Computed values

Calculations on the 18 non-hydroxyl O atoms (those within 4 Å of the defect) at an O vacancy holding two H (charge +2; as one H on metal and a hydroxyl; the missing O was bonded to 2 In and 2 Zn; nearest metals In at 1.9 Å, In at 2.1 Å, Zn at 2.4 Å, Zn at 3.1 Å and Ga at 3.6 Å) in InGaZnO4 (amorphous, low density, 5.53 g/cm³) with r2SCAN (remark: not checked against measurements; a learned potential made the glass; without the cell's charged background, about 0.2 eV higher per unit of positive charge) yield an initial-state contribution to the mean oxygen 1s binding-energy shift from the same atoms in the absence of the defect of 0.26 eV.